Q: What does DFT-PBEsol give for tetragonal InO4V (I41/a)?
A: The energy of formation is -2.05 eV/atom.

Q: What does hybrid DFT (HSE06) give for IrPdCuAl (F-43m)?
A: The density of states within about 0.2 eV of the Fermi level is 0.271 states/eV per atom and the mean Fermi velocity is 7.392 10⁵ m/s.

Q: What does HSEsol give for hexagonal AuBaSn (P63/mmc) (+1.5% (11-20) biaxial strain)?
A: The computed band gap is 0.00 eV.

When MoO4Zn (P-1) is measured, the formation enthalpy is -1139.7 kJ/mol.
Task: estimate the DFT (r2SCAN) result for β-MoO4Zn.
Answer: energy of formation -2.02 eV/atom

Q: What does DFT (r2SCAN) give for tetragonal C4NbTi4 (I4/m)?
A: The lowest optical phonon at the zone centre (negative if imaginary) is 177.2 cm⁻¹.

Q: What does DFT-PBEsol give for CaZnOSe (P63mc)?
A: The elastic Debye temperature is 332.5 K.

Task: estimate the DFT (r2SCAN) result for MgHgS2 (C2/m) (remark: without LO-TO splitting).
Answer: top optical phonon 359 cm-1

Task: estimate the hybrid DFT (HSE06) result for monoclinic Na2PS4Sc (P2/m).
Answer: computed smallest direct gap 2.114 eV, hole mass (harmonic mean over directions) 0.394 m_e, shear modulus (Hill average) 38.74 GPa, Young's modulus (Hill average) 94.87 GPa, Poisson's ratio (Hill average) 0.224 and longitudinal speed of sound in a polycrystal 6.368 km/s

Q: What does hybrid DFT (HSE06) give for Zr3CuAl3Sn2 (P-62m) (remark: doubtful: the average over energy may be far from the value at the Fermi level itself, and can even change the other way)?
A: The density of states within about 0.2 eV of the Fermi level is 0.165 states/eV per atom.

Q: What does DFT (r2SCAN) give for orthorhombic GeSi2Sn3 (Imm2)?
A: The mean electron mass is 0.13 m_e.

Task: estimate the DFT (r2SCAN) result for trigonal Bi2Cu2Zr (P-3m1).
Answer: energy of formation -0.11 eV/atom

Task: estimate the PBEsol+DMFT result for NbAl (P21/m).
Answer: largest lasting moment of a d shell in the paramagnet 0.092 μB, largest instantaneous moment of a d shell 1.731 μB and mass enhancement of the quasiparticles 1.101